First-principles data

| formula | symmetry | case | theory | remark | result |
|---|---|---|---|---|---|
| h-BN | - | Mg–O defect pair (MgB–ON), at the measured lattice, charge -1, spin 1/2, about Cs symmetry, nucleus: N with 3 B at 1.44 to 1.51 Å and 1 Mg at 2.29 Å, 1.51 Å from the atom with the most spin | r2SCAN on HSE06 geometries | in a test radical the isotropic part was over 25% off the all-electron value | ¹⁴N isotropic hyperfine coupling constant 21.0 MHz; nitrogen-14 anisotropic hyperfine parameter (A∥ − a)/2 2.02 MHz |
| clean Al(111) | - | ordered monolayer of the alcohol C8H18O (R-OH → RO* + ½ H2, R = octyl), 3.63 molecules per square nanometre, with 1 in the computational cell | optB88-vdW on rev-vdW-DF2 geometries | not checked against measurements; noisy by about 0.05 eV | substrate workfunction (WF) before SAM deposition 4.22 eV |
| hexagonal La2O3 | P-3m1 | N on O's site next to Si on La's site, charge +3, spin 1/2, on the O site with 4 La at a mean 2.39 Å, about C1 symmetry, nucleus: La with 7 O at 2.30 to 2.86 Å, 3.63 Å from the atom with the most spin | PBEsol on HSE06 geometries | - | local spin population from Voronoi analysis 0.006 electrons |
| wurtzite AlN | - | Cr on the Al site (CrAl), charge -2, spin 5/2, about C3v symmetry, nucleus: Al with 4 N at 1.82 to 1.91 Å, 3.16 Å from the atom with the most spin, mean of 3 alike | r2SCAN on HSE06 geometries | the isotropic part lacks core polarization | a_iso(²⁷Al) 3.45 MHz; ²⁷Al dipolar hyperfine coupling b (A∥ = a_iso + 2b) 0.49 MHz |
| the reaction Ir(cyclo[C(CH2CH2)CHCHCHCH])(cod)* → Ir(cod)* + cyclo[C(CH2CH2)CHCHCHCH]* on Ir(100) | - | cod: 1,5-cyclooctadiene | harmonic transition-state theory on r2SCAN+rVV10//rev-vdW-DF2 | the same calculation in rev-vdW-DF2 missed its lab check on barriers; an adsorbate's ring lies on the surface, and has nearly left its metal; close to its periodic image, so may depend on the cell's size; the barrier may be far too high, as the path may not begin at the reactant's lowest pose; no saddle, as the path falls straight to the products | log10 k_fwd (s⁻¹) at 200 °C 6.7; log10 k_fwd (s⁻¹) at 300 °C 7.7; log10 k_fwd (s⁻¹) at 400 °C 8.4 |
| Pt | Fm3̄m | under uniaxial tension along [100], all other stress components relaxed | r2SCAN meta-GGA | a lower, probably false magnetic state was set aside; past the first instability in r2SCAN | lateral strain ε_lat parallel to [010] at 37.5% axial extension -7.4 %; lateral strain ε_lat parallel to [010] at 40% axial extension -7.5 % |
| the gas-phase ligand exchange NbH3Cp2 + AlCl3 → NbH3CpCl + AlCpCl2 | - | - | PW6B95-D3(BJ)//ωB97X-D3(BJ) | not checked against measurements | TS enthalpy at 298 K relative to separated reactants (singlet pathway, step 1 of 2) 66.2 kJ/mol |
| chlorinated α-Al2O3(0001), with 5.1 terminal Cl and 5.1 bridging OH per nm² | - | reaction O-H* + InMe3 → O-InMe2* + CH4 (first ligand exchange), 1.37 nm² cell | rev-vdW-DF2//r2SCAN+rVV10 | not checked against measurements | final-state energy with the by-product desorbed, referenced to the isolated reactants -1.25 eV |
| heavily zinc-doped silicon (Fd-3m, 3.12% of sites substituted, 1.5×10²¹ cm⁻³) | - | neutral dopants on a regular lattice, r2SCAN cell of the dopant-free crystal, SOC off | TASK on r2SCAN geometries | not checked against measurements | shift of the valence band maximum on doping, referenced to the host atomic cores 0.486 eV; unfolded spectral weight of the valence band maximum 78 %; projection of the VBM state onto Zn 11 %; conduction-band shift ΔEc relative to the undoped crystal, aligned at the host cores 0.190 eV; unfolded weight at the conduction band edge Ec 97 %; atom-projected weight of Zn at the conduction band edge EC 2.5 % |
| vacant O site near the interface of orthorhombic-phase Hf₀.₅Zr₀.₅O₂(100) on amorphous SiO₂ | - | 0.6 Å into the amorphous SiO2 from interface 1, total charge +2, reaction: H in the O vacancy + H on a nearby anion → the vacancy + H2 | r2SCAN meta-GGA | one path at one site in one model; more than one step, with one saddle converged; the products have a lower arrangement; only H's modes are counted, with one too many at the saddle; not checked against measurements | ZPE correction to Ea,fwd with ordinary hydrogen (protium) -0.151 eV; zero-point energy correction to the forward activation energy, with deuterium -0.107 eV; ΔZPE‡_rev (H) -0.009 eV; zero-point vibrational energy correction to the reverse activation barrier, deuterium isotope -0.006 eV; ZPE correction to the reaction energy (H) -0.142 eV; ZPE correction to the reaction energy (D) -0.100 eV |
| cleavage of Si₃H₈* into SiH₃SiH₂SiH₂* + H* on a CoSi₂(111) slab terminated by Si and pre-covered by 6.3 CH₂CHCH₂ per nm² | - | cell cross-section 1.12 nm^2 | RPBE//rev-vdW-DF2 | the barrier may be too high, as the path starts above the reactants' lowest state; the surface itself rearranges; the layer rearranges into a higher form than its reference, and a lower one may exist; the search may have missed a lower arrangement of the layer; a lower path may have been missed; only an estimate, as no saddle converged; the top lies below the separated reactants or products | Ea,app (from the gas-phase reactant) 2.06 eV |
| bare Mo(110) | - | band of the antisymmetric deformation of CH3 bonded to three Mo (mixed with the umbrella of CH3 bonded to three Mo; the lower in wavenumber of 2 such; one mode per cell) at the reacting site after the step GaMe3 → GaMe2* + Me*, 1.1 nm² cell | r2SCAN+rVV10 | such values missed their lab check in r2SCAN+rVV10; the product may have lower forms | vibrational frequency in the harmonic approximation 1291 1/cm; harmonic wavenumber after deuteration (H → D) 951 1/cm |